Calculated properties

Al2O3(0001) (α phase, clean surface), Ga atom (in CH3Ga; bonded to C, and to 3 O of the surface) of reacted GaMe3 (split into CH3Ga (on O) and 2 × CH3 (on Al)), adsorbed at an areal density of 0.73/nm²; r2SCAN+rVV10 (remark: other products may be lower); interatomic distance between bonded Ga and C atoms: 1.92 angstrom; shortest Ga–O bond length to the surface: 1.91 angstrom; longest Ga–O bond length to the surface: 1.96 angstrom; vertical distance above the highest heavy atom of the adsorbate-free surface: 1.1 angstrom
gaseous triisopropylgallium (Ga(iPr)3), Ga atom (bonded to 3 C), isolated molecular species; r2SCAN+rVV10; interatomic distance between bonded Ga and C atoms: 1.99 angstrom
clean Cu(111), Ga atom (bonded to C, and to 3 Cu of the surface) of intact adsorbed GaMe, adsorbed at an areal density of 1.14/nm²; r2SCAN+rVV10; interatomic distance between bonded Ga and C atoms: 1.94 angstrom; shortest Ga–Cu bond length to the surface: 2.39 angstrom; longest Ga–Cu bond length to the surface: 2.41 angstrom; vertical distance above the highest heavy atom of the adsorbate-free surface: 1.9 angstrom
clean Co(0001), Ga atom (in CH3Ga; bonded to C, and to 3 Co of the surface) of reacted GaMe3 (split into CH3Ga (on Co) and 2 × CH3 (on Co)), adsorbed at an areal density of 1.19/nm²; r2SCAN+rVV10 (remark: other products may be lower); interatomic distance between bonded Ga and C atoms: 1.95 angstrom; Ga–Co(surf) bond length: 2.41 angstrom; vertical distance above the highest heavy atom of the adsorbate-free surface: 1.9 angstrom
TiN(111) slab capped by a complete O plane in place of the next N plane, with one O–H bond per three capping O atoms, Ga atom (bonded to 3 C, and to O of the surface) of intact adsorbed GaMe3, adsorbed at an areal density of 1.08/nm²; r2SCAN+rVV10 (remark: an idealized termination); interatomic distance between bonded Ga and C atoms: 1.99 angstrom; Ga–O(surf) bond length: 2.12 angstrom; vertical distance above the highest heavy atom of the adsorbate-free surface: 2.1 angstrom
Ru(0001) slab with an ordered (2×2) overlayer of O adatoms in threefold hcp positions (¼ monolayer), Ga atom (bonded to 3 C, and to O of the surface) of intact adsorbed GaEt3, adsorbed at an areal density of 0.99/nm²; r2SCAN+rVV10 (remark: at best metastable, as a reacted form is lower); interatomic distance between bonded Ga and C atoms: 2.00 angstrom; Ga–O(surf) bond length: 2.06 angstrom; vertical distance above the highest heavy atom of the adsorbate-free surface: 2.1 angstrom
bare Ir(111), Ga atom (in CH3Ga; bonded to C, and to 3 Ir of the surface) of reacted GaMe3 (split into CH3Ga (on Ir) and 2 × CH3 (on Ir)), coverage 0.98 per nm²; r2SCAN+rVV10 (remark: other products may be lower); interatomic distance between bonded Ga and C atoms: 1.94 angstrom; shortest Ga–Ir bond length to the surface: 2.49 angstrom; longest Ga–Ir bond length to the surface: 2.53 angstrom; vertical distance above the highest heavy atom of the adsorbate-free surface: 2.0 angstrom
gaseous triethylgallium (GaEt3), Ga atom (bonded to 3 C), isolated molecular species; r2SCAN+rVV10; interatomic distance between bonded Ga and C atoms: 1.97 angstrom